Simulation summary

crystal & space group & theory & result \\
\hline
Sr₄Rh₉Ga₅ & R3̄m, rhombohedral & DFT (r2SCAN) & unscreened free-electron (Drude) plasma energy 3.31 eV; smallest principal value of unscreened ħω_p 2.82 eV; lowest plasmon energy ħω_pl 11.40 eV; Q_LSP (−ε′/ε″) at 633 nm 0.40; solar absorptance at zero transmittance 37 %; daylight transmission at 10 nm thickness 29 % \\
CaLa₆Se₈ & Fm3̄m, cubic & r²SCAN+rVV10 & unscreened free-electron (Drude) plasma energy 3.81 eV; lowest plasmon energy ħω_pl 1.60 eV; width Δ(ħω) of the transparency band above the plasmon 0.00 eV; solar absorptance at zero transmittance 65 %; daylight transmission at 10 nm thickness 78 %; mean ε2 over 800–2500 nm (interband only, no Drude term) 1.7 \\